Simulation summary

YPb3 in Pm-3m, (111) surface / r2SCAN meta-GGA / work function: 3.78 eV
Ca₂HgAs₂ in Cmc2₁, no. 36, temperature: 300 / Boltzmann equation in PET-MAD, on a structure that the potential relaxed and DFT didn't / average κL at room temperature (MLIP, BTE): 0.95 W m-1 K-1 / largest eigenvalue of the κl tensor at room temperature (MLIP + BTE): 1.21 W m-1 K-1 / smallest principal value of the MLIP-based BTE lattice thermal conductivity tensor at room temperature: 0.72 W m-1 K-1 / κph anisotropy ratio (max/min, 300 K, MLFF + BTE): 1.69 / direction-averaged LTC in the isotopically pure limit at room temperature (MLP-based phonon BTE): 0.95 W m-1 K-1 / MLIP-predicted mean relative line width of the phonon modes at room temperature from the Peierls-Boltzmann equation: 4.40 %
HfSnSe₄ in P4₁22, no. 91 / r2SCAN meta-GGA / volume: 26.9 Å³ per atom
Mg₂SiTe₄ in I-4, no. 82 / r2SCAN meta-GGA / K0: 28 GPa
KFeO₂ in Pbca, no. 61 / r²SCAN+U / calculated smallest valence-to-conduction band separation at the same k-point: 3.64 eV
Ge₂SbTe₂ in R3m, no. 160 / r²SCAN+rVV10 / K0: 35 GPa
Ti3Ni20P6 in Fm-3m / r²SCAN, from the Fermi surface / average plasma frequency: 1.53 eV
SrPd₄Cu₅Zn₄ in I4/mcm, no. 140 / r2SCAN meta-GGA / K0: 119 GPa
ScCuAl₄ in P4/mmm, no. 123 / r2SCAN meta-GGA / volume: 15.7 Å³ per atom
PbGe₂Te₄ in R-3m, no. 166 / rev-vdW-DF2 / volume: 29.3 Å³ per atom
AlTi4N5 in I4/mmm, spin-orbit: if heavy / r2SCAN meta-GGA / logarithmic average phonon frequency ω_log in r2SCAN, including any spin-orbit correction: 33.1 meV / intrinsic London penetration depth: 43 nm / r2SCAN superconducting coherence length in the clean limit, including any spin-orbit correction: 26 nm / superconducting gap variation across the Fermi surface (r2SCAN, SOC-corrected where applicable): 29 % / electron–phonon coupling constant times mean square phonon energy (r2SCAN, including any spin–orbit correction): 1442 meV²
GdAlO3 perovskite in Pnma, (112) surface / r2SCAN meta-GGA / ionization energy: 6.63 eV
AgCuCdSiSe₄ in I-4, no. 82, (103) surface / r2SCAN meta-GGA / specific surface energy: 0.38 J m-2
AgBeAlO3 in P3m1 / r2SCAN meta-GGA / calculated density: 5.55 g/cc / ΔE vs. competing phases: 17 meV per atom / cohesive energy per atom: 5.56 eV/atom
Ga₃GeO₆ in Ia-3, no. 206, (211) surface / r2SCAN meta-GGA (remark: perhaps lowered by a distortion) / specific surface energy: 0.09 J m-2
AgAlTeSe in I2₁2₁2₁, no. 24 / r²SCAN+rVV10 / volume: 27.2 Å³ per atom
Sm2Mo3O12 in Pba2 / r²SCAN+U / volume: 17.4 Å³ per atom
Na2Cd3SnO6 in P3112 / r2SCAN meta-GGA / K0: 111 GPa
Li₃ScMo₂Ir₆ in P-3m1, no. 164 / r²SCAN+rVV10 / net magnetization: 0.00 μB per atom
GaBi in P4/nmm / r²SCAN+rVV10 / formation energy from the elements: 0.08 eV/atom
(NO)F·4HF in Cc / r²SCAN+rVV10 / formation energy from the elements: -1.38 eV/atom
YbW₄C₄ in I4/m, no. 87, (121) surface / r2SCAN meta-GGA / work function: 4.61 eV
Na₂CuTiO₄ in C2/m, no. 12 / derived from displacements and Berry phases for the dielectric response (r²SCAN+U) / frequency of the softest polar mode: 22 cm⁻¹
CaCeAs₂ in R-3m, no. 166, wavelength: 850, thickness: 1500, diameter: 20, bias: 2, gap: HSE06, bands: hse06 / HSE06, with r²SCAN's spin-orbit correction / calculated absorber energy bandgap (Eg) in the photodiode: 1.03 eV
LaNiSb in F-43m, no. 216 / r2SCAN meta-GGA / modulus of rigidity: 37 GPa / Young modulus: 96 GPa
MgSiN₂ in P4₁2₁2, no. 92 / r²SCAN, for one domain at 0 K / magnitude of the longitudinal piezoelectric coefficient d33 along c: 0.0 pC/N
CaAgI₃ in R-3, no. 148 / r2SCAN meta-GGA / calculated energy band gap: 3.35 eV
BaNiO₃ in Pnma, no. 62 / r2SCAN meta-GGA / net magnetization: 0.00 μB per atom
Rb₂Mg₃Te₄ in Pm, no. 6 / r²SCAN+rVV10 / K0: 20 GPa
Mg₂RhAg in Fm-3m, no. 225, (210) surface / DFT (PBEsol) / work function: 3.93 eV
(SF₃)(BF₄) in P3₁, no. 144 / HSE06+D3 / formation energy from the elements: -2.29 eV/atom [measured: (SF3)(BF4) (phase not stated): formation enthalpy = -2025 kJ/mol (298 K)]
RbSnBi in P63mc, (0001) surface / r2SCAN meta-GGA (remark: may be polar) / specific surface energy: 0.55 J m-2